Computed values

At the SevenNet-0 (machine-learned potential) level, BaMgCu2P2 in P-3m1, No. 164 (-1.5% isotropic strain within the (10-10) plane) shows a strain energy of 2.356 meV atom⁻¹ and a mean in-plane stress (negative in compression) of -1.279 GPa.
According to DFT-r2SCAN, NpNi2Ge2 in I4/mmm, No. 139 has an average volume per atom of 16.1 Å^3/atom.
At the MACE-MPA-0 (machine-learned potential) level, Ti2InAl in P4/mmm (-1.6% biaxial strain in the (100) plane) shows a strain energy of 6.382 meV atom⁻¹ and a mean in-plane stress (negative in compression) of -3.709 GPa.
At the MACE-MPA-0 (machine-learned potential) level, Mo3CAs in Cmcm, No. 63 (+1.5% isotropic strain within the (001) plane) shows an average volume per atom of 13.4 Å^3/atom.
At the rVV10 level, C7H4F2Se in P2_1/m, No. 11 shows an E_f of -0.21 eV per atom.
According to vdW-DF2, La2Mn2O5 in Pbam has a largest on-site spin moment of 3.367 μB.
At the DFT-r2SCAN level, Y6In3O2 in I4/mmm, No. 139 shows an E_f of -1.51 eV per atom.
At the PET-OMat-S (machine-learned potential) level, MgZnC2N4 in R-3m, No. 166 shows a bulk modulus K of 95 GPa.
At the SCAN+rVV10 level, Fe7Sn in I4/mmm, No. 139 shows a total magnetic moment per atom of 2.20 μB/atom.
According to PET-OMat-S (machine-learned potential), FeNi2Au in R-3m has a G_H of 45.82 GPa, a Young's modulus E in the Hill approximation of 125.6 GPa, a C11 of 233.8 GPa, a C12 of 138.6 GPa, a C13 of 115.5 GPa and a C33 of 249.4 GPa.
According to MGGAC, pyrite-type GeN2 has an electron band mass of 0.52 mₑ.
According to DFT-r2SCAN, LaScAl2O6 in P-3m1, No. 164 (+1.5% axial strain in the [11-20] direction) has a lattice parameter a of 3.449 Å, a c lattice constant of 11.44 Å, a crystal density of 4.659 g cm⁻³, a mean NN distance of 1.925 Å, a shortest Sc–neighbor distance in the first coordination shell of 2.173 Å and a maximum distance from Sc to its first-shell neighbors of 2.198 Å.